Computed values

With r2SCAN + harmonic transition-state theory, we obtain for regular network Si-O bond near the interface of a-InGaZnO4 with an a-SiO2 overlayer (0.1 Å into the amorphous InGaZnO4 from interface 2, total charge 0, reaction: Si-O + HF → Si-F + H-O) (remark: one path at one site in one model; may include a change elsewhere in the stack; only H's modes are counted, with one too many at the saddle; no tunnelling; not checked against measurements) a forward kinetic isotope effect, k_H/k_D, at 125 °C of 1.0, a forward kinetic isotope effect, k_H/k_D, at 400 °C of 1.0, a reverse H/D kinetic isotope effect at 125 °C of 1.3 and a reverse H/D kinetic isotope effect at 400 °C of 1.2.
With r2SCAN + harmonic transition-state theory, we obtain for a Si dangling bond (backed by three Si, a centre of the Pb family) near the interface of HfO2/SiO2 on a Si(110) substrate (0.9 Å into the Si from interface 1, the upper (110) face of Si against SiO2, total charge 0, reaction: Si• + H2 → Si-H + H) (remark: one path at one site in one model; the released atom ends up bonded, not free; only H's modes are counted; no tunnelling; the same calculation in HSE06 missed its lab check) a forward kinetic isotope effect, k_H/k_D, at 125 °C of 4.8, a forward kinetic isotope effect, k_H/k_D, at 400 °C of 2.9, a reverse H/D kinetic isotope effect at 125 °C of 3.7 and a reverse H/D kinetic isotope effect at 400 °C of 2.1.
Calculations on oxygen vacancy near the a-HfO2/a-InGa3Zn2O8 interface (2.5 Å into the amorphous InGa3Zn2O8 from interface 1, total charge 0, reaction: the O vacancy + H2 → 2 H on its cations) with r2SCAN + harmonic transition-state theory (remark: one path at one site in one model; only H's modes are counted; no tunnelling; not checked against measurements) yield a forward kinetic isotope effect, k_H/k_D, at 125 °C of 2.4, a forward kinetic isotope effect, k_H/k_D, at 400 °C of 2.1, a reverse H/D kinetic isotope effect at 125 °C of 1.6 and a reverse H/D kinetic isotope effect at 400 °C of 1.5.
Calculations on •Si≡(Ge,O,Si) dangling bond near the interface of the HfO2/SiO2/Si0.75Ge0.25(001) stack with the Si0.75Ge0.25 strained to Si (0.6 Å into the Si0.75Ge0.25 from interface 1, the upper (001) face of Si0.75Ge0.25 against SiO2, total charge 0, reaction: Si• + H2 → Si-H + H) with r2SCAN + harmonic transition-state theory (remark: one path at one site in one model; the released atom ends up bonded, not free; only H's modes are counted; no tunnelling; the same calculation in HSE06 missed its lab check) yield a forward kinetic isotope effect, k_H/k_D, at 125 °C of 4.5, a forward kinetic isotope effect, k_H/k_D, at 400 °C of 2.9, a reverse H/D kinetic isotope effect at 125 °C of 3.8 and a reverse H/D kinetic isotope effect at 400 °C of 2.2.
With r2SCAN + harmonic transition-state theory, we obtain for an O vacancy near the interface of amorphous Al2O3 on amorphous InGa3Zn2O8 (5.1 Å into the amorphous Al2O3 from interface 2, total charge +1, reaction: H in the O vacancy → the vacancy + H on a nearby anion) (remark: one path at one site in one model; only H's modes are counted; no tunnelling; not checked against measurements) a forward kinetic isotope effect, k_H/k_D, at 125 °C of 2.3 and a forward kinetic isotope effect, k_H/k_D, at 400 °C of 1.8.
With r2SCAN + harmonic transition-state theory, we obtain for a Si dangling bond (backed by two O and one Si) near the interface of SiO2 on Si0.75Ge0.25(110) strained to Si (1.4 Å into the amorphous SiO2 from interface 1, total charge +1, reaction: Si-H + H in a bond of the channel → bare Si + H2) (remark: one path at one site in one model; only H's modes are counted; no tunnelling; the same calculation in HSE06 missed its lab check) a forward kinetic isotope effect, k_H/k_D, at 125 °C of 3.2, a forward kinetic isotope effect, k_H/k_D, at 400 °C of 2.1, a reverse H/D kinetic isotope effect at 125 °C of 3.5 and a reverse H/D kinetic isotope effect at 400 °C of 2.5.
Calculations on an O vacancy near the interface of amorphous HfO2 on amorphous In2O3 (2.4 Å into the amorphous In2O3 from interface 1, total charge +1, reaction: H in the O vacancy → the vacancy + H on a nearby anion) with r2SCAN + harmonic transition-state theory (remark: one path at one site in one model; only H's modes are counted; no tunnelling; not checked against measurements) yield a forward kinetic isotope effect, k_H/k_D, at 125 °C of 1.8 and a forward kinetic isotope effect, k_H/k_D, at 400 °C of 1.6.
Calculations on oxygen vacancy near the a-ZrO2/a-Al2O3 interface (0.9 Å into the amorphous Al2O3 from interface 1, total charge +1, reaction: H in the O vacancy → the vacancy + H on a nearby anion) with r2SCAN + harmonic transition-state theory (remark: one path at one site in one model; only H's modes are counted; no tunnelling; not checked against measurements) yield a forward kinetic isotope effect, k_H/k_D, at 125 °C of 1.5 and a forward kinetic isotope effect, k_H/k_D, at 400 °C of 1.4.
With r2SCAN + harmonic transition-state theory, we obtain for ordinary oxygen site in the vicinity of the interface of amorphous Al2O3 on amorphous InGaZnO4 (3.9 Å into the amorphous InGaZnO4 from interface 2, total charge +1, reaction: O-H → H on another O, sought towards the channel's middle) (remark: one path at one site in one model; may include a change elsewhere in the stack; the reactants have a lower arrangement; only H's modes are counted, with one too many at the saddle; no tunnelling; not checked against measurements) a forward kinetic isotope effect, k_H/k_D, at 125 °C of 1.9 and a forward kinetic isotope effect, k_H/k_D, at 400 °C of 1.4.
With r2SCAN + harmonic transition-state theory, we obtain for a C dangling bond with three Si back bonds near the interface of SiO2 on 4H-SiC{0001} polar faces (0.8 Å into the 4H-SiC from interface 2, the C face, (000-1), of 4H-SiC against SiO2, total charge 0, reaction: among the atoms of C• + HCl, a step that breaks Cl-H and forms Si-Cl and O-H) (remark: one path at one site in one model; a more direct path may be much lower; only H's modes are counted; no tunnelling; not checked against measurements) a forward kinetic isotope effect, k_H/k_D, at 125 °C of 2.0, a forward kinetic isotope effect, k_H/k_D, at 400 °C of 1.7, a reverse H/D kinetic isotope effect at 125 °C of 3.5 and a reverse H/D kinetic isotope effect at 400 °C of 2.3.
Calculations on an As dangling bond (backed by two Ga) near the interface of Al2O3 on As-terminated GaAs(001) (0.7 Å into the GaAs from interface 1, the upper As-terminated (001) face of GaAs against Al2O3, total charge 0, reaction: among the atoms of As• + H2O, a step that breaks O-H and forms As-H and Al-O) with r2SCAN + harmonic transition-state theory (remark: one path at one site in one model; a more direct path may be much lower; the reactants have a lower arrangement; only H's modes are counted; no tunnelling; not checked against measurements) yield a forward kinetic isotope effect, k_H/k_D, at 125 °C of 4.3 and a forward kinetic isotope effect, k_H/k_D, at 400 °C of 2.4.
With r2SCAN + harmonic transition-state theory, we obtain for an N dangling bond (backed by two Si) near the interface of Si3N4 on the polar faces of Al0.25Ga0.75N (3.3 Å into the amorphous Si3N4 from interface 1, the metal face, (0001), of Al0.25Ga0.75N against Si3N4, total charge 0, reaction: N-H + H′2 → N-H′ + HH′) (remark: one path at one site in one model; only H's modes are counted; no tunnelling; not checked against measurements) a forward kinetic isotope effect, k_H/k_D, at 125 °C of 1.9, a forward kinetic isotope effect, k_H/k_D, at 400 °C of 2.0, a reverse H/D kinetic isotope effect at 125 °C of 1.9 and a reverse H/D kinetic isotope effect at 400 °C of 2.0.
With r2SCAN + harmonic transition-state theory, we obtain for a regular O atom near the interface of amorphous HfO2 on amorphous InGaZn4O7 (0.1 Å into the amorphous InGaZn4O7 from interface 2, total charge +1, reaction: O-H → H on another O, sought towards the channel's middle) (remark: one path at one site in one model; only H's modes are counted, with one too many at the saddle; no tunnelling; not checked against measurements) a forward kinetic isotope effect, k_H/k_D, at 125 °C of 1.9, a forward kinetic isotope effect, k_H/k_D, at 400 °C of 1.4, a reverse H/D kinetic isotope effect at 125 °C of 2.5 and a reverse H/D kinetic isotope effect at 400 °C of 1.7.
Calculations on an O vacancy near the interface of SiO2 on relaxed Si0.25Ge0.75(001) (0.1 Å into the Si0.25Ge0.75 from interface 1, total charge 0, reaction: Si-Si + H2 → Si-H + H-Si) with r2SCAN + harmonic transition-state theory (remark: one path at one site in one model; the reactants have a lower arrangement; only H's modes are counted; no tunnelling; not checked against measurements) yield a forward kinetic isotope effect, k_H/k_D, at 125 °C of 2.9 and a forward kinetic isotope effect, k_H/k_D, at 400 °C of 2.3.
Calculations on a Si dangling bond with mixed back-bonding (two O, one Si) near SiO2-covered Si(001), model 2 (0.9 Å into the amorphous SiO2 from interface 1, total charge 0, reaction: Si• + HF → Si-F + H) with r2SCAN + harmonic transition-state theory (remark: one path at one site in one model; a route with other bond changes is lower; the released atom ends up bonded, not free; an end point may not be fully relaxed; more than one step, with one saddle converged; only H's modes are counted; no tunnelling; not checked against measurements) yield a forward kinetic isotope effect, k_H/k_D, at 125 °C of 5.0 and a forward kinetic isotope effect, k_H/k_D, at 400 °C of 2.8.
With r2SCAN + harmonic transition-state theory, we obtain for an O vacancy near the interface of Si4O5N2 on Si(001) (0.3 Å into the amorphous Si4O5N2 from interface 1, total charge 0, reaction: Si-Si + NH3 → Si-NH2 + H-Si) (remark: one path at one site in one model; an end point may not be fully relaxed; more than one step, with one saddle converged; only H's modes are counted; no tunnelling; not checked against measurements) a forward kinetic isotope effect, k_H/k_D, at 125 °C of 5.4, a forward kinetic isotope effect, k_H/k_D, at 400 °C of 2.8, a reverse H/D kinetic isotope effect at 125 °C of 2.1 and a reverse H/D kinetic isotope effect at 400 °C of 1.7.
With r2SCAN + harmonic transition-state theory, we obtain for a regular Al-O bond near the interface of Al2O3 on Al0.25Ga0.75N(0001) (1.6 Å into the amorphous Al2O3 from interface 1, the Ga face, (0001), of Al0.25Ga0.75N against Al2O3, total charge 0, reaction: Al-O + H2 → Al-H + H-O) (remark: one path at one site in one model; only H's modes are counted, with one too many at the saddle; no tunnelling; not checked against measurements) a forward kinetic isotope effect, k_H/k_D, at 125 °C of 1.4 and a forward kinetic isotope effect, k_H/k_D, at 400 °C of 1.4.
Calculations on oxygen vacancy near the a-Al2O3/a-In3GaZn2O8 interface (6.6 Å into the amorphous In3GaZn2O8 from interface 2, total charge +1, reaction: H in the O vacancy → the vacancy + H on a nearby anion) with r2SCAN + harmonic transition-state theory (remark: one path at one site in one model; an end point may not be fully relaxed; only H's modes are counted; no tunnelling; not checked against measurements) yield a forward kinetic isotope effect, k_H/k_D, at 125 °C of 2.1 and a forward kinetic isotope effect, k_H/k_D, at 400 °C of 1.7.
Calculations on a near-interface Ge dangling bond with two Si and one Ge back-bonds at SiO2 on strain-relaxed Si0.5Ge0.5(001) (0.9 Å into the Si0.5Ge0.5 from interface 1, total charge 0, reaction: Ge• + HF → Ge-F + H) with r2SCAN + harmonic transition-state theory (remark: one path at one site in one model; the released atom ends up bonded, not free; only H's modes are counted; no tunnelling; not checked against measurements) yield a forward kinetic isotope effect, k_H/k_D, at 125 °C of 6.3 and a forward kinetic isotope effect, k_H/k_D, at 400 °C of 3.0.
Calculations on an N dangling bond (backed by two Si) near the interface of Si3N4 on the polar faces of GaN (3.3 Å into the amorphous Si3N4 from interface 2, the N face, (000-1), of GaN against Si3N4, total charge 0, reaction: N-H → bare N + H on a nearby anion) with r2SCAN + harmonic transition-state theory (remark: one path at one site in one model; the reactants have a lower arrangement; only H's modes are counted; no tunnelling; not checked against measurements) yield a forward kinetic isotope effect, k_H/k_D, at 125 °C of 3.2 and a forward kinetic isotope effect, k_H/k_D, at 400 °C of 2.1.
With r2SCAN + harmonic transition-state theory, we obtain for an O vacancy near the interface of Al2O3 on cation-terminated In0.5Ga0.5As(001) (0.1 Å into the In0.5Ga0.5As from interface 1, the upper cation-terminated (001) face of In0.5Ga0.5As against Al2O3, total charge +1, reaction: H in the O vacancy → the vacancy + H on a nearby anion) (remark: one path at one site in one model; only H's modes are counted; no tunnelling; not checked against measurements) a forward kinetic isotope effect, k_H/k_D, at 125 °C of 2.0, a forward kinetic isotope effect, k_H/k_D, at 400 °C of 1.6, a reverse H/D kinetic isotope effect at 125 °C of 5.7 and a reverse H/D kinetic isotope effect at 400 °C of 2.9.
With r2SCAN+rVV10 + harmonic transition-state theory, we obtain for an S vacancy in the near-interface region of amorphous HfO2 on a single WS2 layer (1.5 Å into the monolayer WS2 from interface 1, total charge 0, reaction: the S vacancy + H2 → 2 H on its cations) (remark: one path at one site in one model; only H's modes are counted; no tunnelling; not checked against measurements) a forward kinetic isotope effect, k_H/k_D, at 125 °C of 1.5, a forward kinetic isotope effect, k_H/k_D, at 400 °C of 1.6, a reverse H/D kinetic isotope effect at 125 °C of 1.2 and a reverse H/D kinetic isotope effect at 400 °C of 1.2.
With r2SCAN + harmonic transition-state theory, we obtain for a Si dangling bond (backed by one Ge, one O and one Si) near the interface of HfO2/SiO2 on Si0.5Ge0.5(001) strained to Si (0.4 Å into the Si0.5Ge0.5 from interface 4, the lower (001) face of Si0.5Ge0.5 against SiO2, total charge +1, reaction: Si-H + H in a bond of the channel → bare Si + H2) (remark: one path at one site in one model; only H's modes are counted; no tunnelling; the same calculation in HSE06 missed its lab check) a forward kinetic isotope effect, k_H/k_D, at 125 °C of 2.2, a forward kinetic isotope effect, k_H/k_D, at 400 °C of 1.7, a reverse H/D kinetic isotope effect at 125 °C of 2.7 and a reverse H/D kinetic isotope effect at 400 °C of 2.2.
With r2SCAN + harmonic transition-state theory, we obtain for oxygen vacancy near the a-Al2O3/a-InGaZn4O7 interface (2.1 Å into the amorphous Al2O3 from interface 2, total charge +1, reaction: H in the O vacancy → the vacancy + H on a nearby anion) (remark: one path at one site in one model; the reactants have a lower arrangement; only H's modes are counted; no tunnelling; not checked against measurements) a forward kinetic isotope effect, k_H/k_D, at 125 °C of 1.8 and a forward kinetic isotope effect, k_H/k_D, at 400 °C of 1.6.
Calculations on a regular Si-Ge bond near the interface of SiO2 on Ge(001) (0.2 Å into the amorphous SiO2 from interface 2, total charge 0, reaction: Si-Ge + H2 → Si-H + H-Ge) with r2SCAN + harmonic transition-state theory (remark: one path at one site in one model; the reactants have a lower arrangement; only H's modes are counted; no tunnelling; not checked against measurements) yield a forward kinetic isotope effect, k_H/k_D, at 125 °C of 2.2 and a forward kinetic isotope effect, k_H/k_D, at 400 °C of 2.1.
With r2SCAN + harmonic transition-state theory, we obtain for oxygen vacancy near the a-HfO2/a-InGaZnO4 interface (6.3 Å into the amorphous InGaZnO4 from interface 1, total charge +1, reaction: H in the O vacancy → the vacancy + H on a nearby anion) (remark: one path at one site in one model; only H's modes are counted; no tunnelling; not checked against measurements) a forward kinetic isotope effect, k_H/k_D, at 125 °C of 2.0, a forward kinetic isotope effect, k_H/k_D, at 400 °C of 1.6, a reverse H/D kinetic isotope effect at 125 °C of 5.3 and a reverse H/D kinetic isotope effect at 400 °C of 2.7.